Calculated properties

Rb4Bi3UTe8 (space group No. 166)
functional: r²SCAN+rVV10
largest spin moment within a sphere: 2.76 μB

C8H20AuF6N4P (space group No. 12)
functional: r²SCAN+rVV10 shifted to the HSE06 gap
refractive index at long wavelengths: 1.61
electronic permittivity: 2.59
refractive index at 589 nm: 1.63
birefringence at long wavelengths: 0.147
birefringence at 589 nm: 0.162
Abbe number: 38

PdSnF6 (space group P-31c)
functional: r²SCAN
electron density of states mass: 12 m_e
effective density of conduction states at 300 K: 1.1e+21 per cm³
distance to the next conduction band of its spin: 0.10 eV
hole mass: 20 m_e
hole density of states mass: 20 m_e
effective density of valence states at 300 K: 2.2e+21 per cm³

Ba2MnNbS6 (space group No. 225)
functional: r²SCAN
net moment: 0.00 μB/atom